HSE06 hybrid DFT gives a neutral vacancy on the Ge sublattice (V$_{Ge}$) (site 5 of 5) in SnGe$_{11}$ in #21 (24-atom cell, Sn-rich growth conditions) (remark: doubtful: it includes the strain energy of another functional's geometry) a defect formation energy of 2.9 eV. r2SCAN+rVV10 predicts that a neutral interstitial H atom (H$_{i}$) in BaMnS$_2$O$_8$ in #148 (pure-element reservoirs, 36-atom supercell) (remark: doubtful: it includes the strain energy of another functional's geometry) has a defect formation energy of 3.7 eV. DFT (PBEsol) gives a neutral Ir antisite on the Cr site (Ir$_{Cr}$) in Cr$_2$Ir$_3$B$_5$ in #44 (pure-element reservoirs, 50-atom supercell) a defect formation energy of 0.7 eV. optB86b-vdW predicts that a neutral vacancy on the Ir sublattice (V$_{Ir}$) (site 2 of 2) in Ti$_6$Ir$_7$Al$_{16}$ in #225 (pure-element reservoirs, 29-atom supercell) (remark: doubtful: it includes the strain energy of another functional's geometry) has a defect formation energy of 3.4 eV. PET-OMat-S (machine-learned potential) predicts that a neutral vacancy on the Ta sublattice (V$_{Ta}$) (site 2 of 3) in Ta$_6$Nb$_2$CN$_3$ in #10 (pure-element reservoirs, 24-atom supercell) has a defect formation energy of 2.1 eV. HSE06 hybrid DFT predicts that a neutral Ti vacancy (site 3 of 3) in Ti3VSi2Ge2 in Pmmm (32-atom cell, from the pure elements) (remark: doubtful: it includes the strain energy of another functional's geometry) has a defect formation energy of 2.3 eV. r2SCAN meta-GGA gives a neutral interstitial H atom (H$_{i}$) in FeIr$_7$ in #225 (32-atom cell, Ir-rich growth conditions) a defect formation energy of 0.9 eV. MS1 gives a neutral vacancy on the Mg sublattice (V$_{Mg}$) in Ba$_2$Mg$_3$Al in #166 (pure-element reservoirs, 24-atom supercell) (remark: doubtful: it includes the strain energy of another functional's geometry) a defect formation energy of 0.8 eV. PET-OMat-S (machine-learned potential) predicts that a neutral vacancy on the Cs sublattice (V$_{Cs}$) in cesium hexachloroantimonate in #148 (pure-element reservoirs, 32-atom supercell) has a defect formation energy of 5.1 eV. AM05 gives a neutral vacancy on the Cd sublattice (V$_{Cd}$) (site 3 of 3) in CsLiCd$_3$O$_4$ in #8 (pure-element reservoirs, 27-atom supercell) (remark: doubtful: it includes the strain energy of another functional's geometry) a defect formation energy of 3.8 eV. HSE06 hybrid DFT predicts that a neutral interstitial N atom (N$_{i}$) in TiNbMo$_2$Al$_{12}$ in #139 (pure-element reservoirs, 32-atom supercell) (remark: doubtful: it includes the strain energy of another functional's geometry) has a defect formation energy of 0.2 eV. optB88-vdW gives a neutral vacancy on the B sublattice (V$_{B}$) in Nb$_3$Ru$_5$B$_2$ in #127 (pure-element reservoirs, 40-atom supercell) (remark: doubtful: it includes the strain energy of another functional's geometry) a defect formation energy of 1.4 eV. r2SCAN+SOC predicts that a neutral Rh antisite on the Au site (Rh$_{Au}$) in Mg$_2$RhAu in #225 (pure-element reservoirs, 32-atom supercell) (remark: doubtful: it includes the strain energy of another functional's geometry) has a defect formation energy of -0.1 eV. DFT (PBEsol) gives a neutral vacancy on the Y sublattice (V$_{Y}$) (next to 12 Si) in Y$_2$NiSi$_3$ in #191 (pure-element reservoirs, 24-atom supercell) a defect formation energy of 4.6 eV. DFT-LDA gives a neutral vacancy on the In sublattice (V$_{In}$) in YIn$_3$N$_4$ in #221 (pure-element reservoirs, 32-atom supercell) (remark: doubtful: it includes the strain energy of another functional's geometry) a defect formation energy of 3.8 eV. HSE06 hybrid DFT predicts that a neutral vacancy on the N sublattice (V$_{N}$) (site 2 of 5) in Ta$_3$W$_5$C$_3$N$_5$ in #6 (pure-element reservoirs, 32-atom supercell) (remark: doubtful: it includes the strain energy of another functional's geometry) has a defect formation energy of 1.1 eV.